DFT results

HSE06 gives Fe in an interstitial position (Fe(i)) in alpha-GaN (charge +2, spin 2, about Cs symmetry, nucleus: Ga with 4 N at 1.89 to 2.06 Å and 1 Fe at 2.52 Å, 2.52 Å from the atom with the most spin, mean of 2 alike) (remark: the isotropic part lacks core polarization) a ⁶⁹Ga isotropic hyperfine coupling of -9.76 MHz and an axial hyperfine coupling constant b of ⁶⁹Ga (with A∥ = a + 2b) of 0.64 MHz.